- Mg6AuAg (P4/mmm), P4/mmm order with 67% unlike pairs: DFT-PBEsol length of lattice vector a 4.276 Å, c lattice constant 8.371 Å, density 4.890 g/cm³, nearest-neighbor distance averaged over all atoms 2.984 Å
- AgAu3Pd4 (C2/m), +1.5% biaxial strain in the (100) plane: DFT-PBE length of lattice vector a 12.32 Å, unit-cell edge length b 2.897 Å, c lattice constant 9.585 Å, density 13.96 g/cm³, nearest-neighbor distance averaged over all atoms 2.842 Å, smallest first-neighbour distance of palladium 2.835 Å
- PbSn3O4 (R3m), at 1 GPa: rev-vdW-DF2 length of lattice vector a 3.863 Å, c lattice constant 38.15 Å, density 6.339 g/cm³, nearest-neighbor distance averaged over all atoms 2.210 Å, Pb-site bond length averaged over the 4 nearest neighbours 2.341 Å
- Sn2GeSiO8 (Cmm2): DFT-PBEsol length of lattice vector a 6.407 Å, unit-cell edge length b 6.422 Å, c lattice constant 6.027 Å, density 6.241 g/cm³, nearest-neighbor distance averaged over all atoms 1.874 Å, smallest first-neighbour distance of oxygen 1.803 Å
- zinc sulfide (P3m1), +1.6% uniaxial strain along [1-100]: DFT (r2SCAN) length of lattice vector a 3.849 Å, c lattice constant 31.03 Å, density 4.111 g/cm³, nearest-neighbor distance averaged over all atoms 2.335 Å, smallest first-neighbour distance of sulfur 2.333 Å, maximum first-shell S–neighbour separation r_max 2.348 Å; vs expt.: unstrained ZnS (wurtzite, P63mc): density 4088 kg/m³ (298 K)
- MoW2Ge3Si3 (I4mm), +1% biaxial strain in the (001) plane: DFT (r2SCAN) length of lattice vector a 3.299 Å, c lattice constant 23.92 Å, density 9.767 g/cm³, nearest-neighbor distance averaged over all atoms 2.605 Å, smallest first-neighbour distance of tungsten 2.587 Å, maximum first-shell W–neighbour separation r_max 2.800 Å
- SnInAg7Au (Pm): DFT-PBEsol length of lattice vector a 5.077 Å, unit-cell edge length b 3.076 Å, c lattice constant 11.72 Å, density 10.84 g/cm³, nearest-neighbor distance averaged over all atoms 2.853 Å, conventional unit-cell parameter β 97.05 deg
- InGaSTe (Pmn21): DFT-PBEsol length of lattice vector a 4.076 Å, unit-cell edge length b 10.64 Å, c lattice constant 4.619 Å, density 5.703 g/cm³, nearest-neighbor distance averaged over all atoms 2.590 Å, smallest first-neighbour distance of tellurium 2.666 Å